fluorine at a Σ = 27 (115)[11̄0] symmetrical tilt boundary in an fcc copper bicrystal, one solute atom per 1.00 nm² by r²SCAN (remark: only its sign was checked against measurements) -> change in Griffith work of interfacial separation per solute atom (Rice-Wang, negative if embrittling), solute at the energetically preferred site on either fracture surface -2.45 eV, work of separation with solute minus that without, per area (solute at the most stable site of either fracture surface) -0.39 J m⁻²
Co replacing Al at the coincidence heterointerface of RuAl(110) and the Si-terminated (111) face of 3C-SiC, one solute atom per 1.64 nm², matched at 13:20 surface cells, rotated by 16.1°, SiC strained by 0.8% and -1.3% by GGA-PBEsol (remark: the same calculation in r2SCAN missed its lab check; an idealized interface, with no sites tried inside the SiC; includes a transfer of charge that parted faces wouldn't have) -> Rice-Wang embrittlement energy per solute atom, signed negative for embrittlers and positive for cohesion enhancers, solute ending up on the SiC fracture surface 2.46 eV
Sc at the Σ11 (332)[11̄0] symmetric tilt grain boundary in bcc Mo, one solute atom per 0.93 nm² by GGA-PBEsol (remark: only its sign in r2SCAN was checked against measurements) -> Δ(2γ_int) per solute atom in the Rice-Wang model, solute in the as-cleaved position (negative = embrittling) -0.45 eV
Co-decorated coherent Ir(111)/Ru(0001) interface, one solute atom per 0.77 nm², matched at 1:1 surface cells, rotated by 0°, Ru strained by 0.5% and 0.5% by GGA-PBEsol (remark: the same calculation in r2SCAN missed its lab check; an idealized interface, with no sites tried inside the Ru; the conductor would break within itself first) -> Rice-Wang strengthening energy per solute atom (positive = strengthening, negative = embrittling), solute remaining on the Ir surface -0.18 eV